DFT results

crystal & symmetry & case & functional & remark & formation energy [eV per atom] & expt. \\
\hline
Au8CdInSb6 & Immm & - & PET-OMat-S (machine-learned potential) & - & -0.06 & - \\
NbRuCoAg & No. 47 & - & PBEsol & - & 0.10 & - \\
LaYCu$_{2}$Hf$_{4}$N$_{8}$ & No. 38 & - & PET-OMAD-S (machine-learned potential) & - & -1.43 & - \\
TiNiZnIn & No. 216 & - & PET-OMat-S (machine-learned potential) & - & -0.19 & - \\
La$_{2}$AsTe & No. 166 & - & HSE06 & doubtful: it includes the strain energy of another functional's geometry & -1.89 & - \\
Cs$_{2}$K$_{2}$Mg$_{4}$Sb$_{3}$As & No. 107 & - & HSE06 & - & -0.69 & - \\
ordered Sn$_{0.25}$Ge$_{0.75}$ & No. 25 & - & LDA & doubtful: it includes the strain energy of another functional's geometry & 0.07 & - \\
Pb$_{5}$CdS$_{6}$ & No. 164 & - & HSE06 & - & -0.57 & - \\
AlB$_{3}$N$_{2}$P$_{2}$ & No. 8 & free-standing 2D crystal, 1 layer & SevenNet-0+D3(BJ) (machine-learned potential) & - & -0.26 & - \\
Fe$_{3}$Co$_{3}$Ni$_{2}$ & No. 166 & - & r²SCAN & - & 0.02 & - \\
Mn$_{4}$AlZn$_{3}$ & No. 139 & - & SOGGA & doubtful: it includes the strain energy of another functional's geometry & 0.04 & - \\
Ba$_{6}$Mg$_{2}$In & No. 69 & - & vdW-DF3-opt1 & doubtful: it includes the strain energy of another functional's geometry & -0.15 & - \\
Mn$_{5}$Rh & No. 189 & - & OFR2 & doubtful: it includes the strain energy of another functional's geometry & 0.05 & - \\
Ca12Sn2SiGeO4 & Pmm2 & - & SevenNet-l3i5+D3(BJ) (machine-learned potential) & - & -1.68 & - \\
Y3Ru2Ge4 & C2/m & - & vdW-DF & doubtful: it includes the strain energy of another functional's geometry & -0.66 & - \\
Zr3Ni4Si2Ge2 & Cm & - & PBEsol & - & -0.89 & - \\
KBH$_{4}$ & No. 137 & - & PBEsol & - & -0.40 & KBH4 (Fm-3m): formation enthalpy -227.4 kJ/mol (298 K) \\
Hf$_{3}$MnIr$_{2}$ & No. 123 & - & PET-OMat-S (machine-learned potential) & - & -0.73 & - \\
Mn$_{2}$FeCo$_{7}$ & No. 1 & - & BEEF-vdW & doubtful: it includes the strain energy of another functional's geometry & 0.07 & - \\
Hf$_{4}$TiVN$_{4}$ & No. 8 & - & HSE06 & - & -1.48 & - \\
Zr$_{8}$ZnCd$_{3}$O$_{2}$ & No. 1 & - & vdW-DF-cx & doubtful: it includes the strain energy of another functional's geometry & -0.92 & - \\
MoPdRh$_{7}$ & No. 44 & - & r²SCAN & - & -0.12 & - \\
HgTlInPbBr4 & Cm & - & PBEsol & - & -0.77 & - \\
YbCuAs2 & P4/nmm & - & PBEsol & - & -0.72 & - \\
TaV$_{3}$O$_{10}$ & No. 1 & - & r²SCAN & - & -2.62 & - \\
CaAg$_{2}$Ga$_{2}$ & No. 129 & - & WC & doubtful: it includes the strain energy of another functional's geometry & -0.30 & - \\
Sr$_{6}$IrRhC$_{6}$P$_{4}$N$_{2}$ & No. 6 & - & PET-OMat-S (machine-learned potential) & - & -0.38 & - \\
In4Al4As5Sb3 & Cm & - & LAK & doubtful: it includes the strain energy of another functional's geometry & -0.37 & - \\
Ag2CdI4 & I-42m & - & r2SCAN+SOC & doubtful: it includes the strain energy of another functional's geometry & -0.61 & - \\
Ta4Al5 & I4/mmm & - & PBEsol & - & -0.23 & - \\
Ba$_{4}$MnNi$_{3}$As$_{4}$N$_{2}$ & No. 1 & - & r²SCAN & doubtful & -0.83 & - \\
Ga4Al3In3P4Sb6 & Cm & - & optPBE-vdW & doubtful: it includes the strain energy of another functional's geometry & -0.21 & - \\